amorphous-phase InGaZnO₄, Zn atom (bonded to 4 O; 3.33 Å from the defect) at an O vacancy holding one H (charge -1; as H on metal; the missing O was bonded to 1 Ga and 2 Zn; nearest metals Ga at 1.7 Å, Zn at 1.9 Å, Zn at 2.1 Å, Ga at 3.2 Å and Ga at 3.6 Å)
functional: LAK on r2SCAN geometries
remark: such values missed their lab check; a learned potential made the glass; it may ionize in a larger cell; metals trap two of the electrons, and in HSE06 such forms are almost never as stable as charge +1
⁶⁷Zn C_Q: 31.7 MHz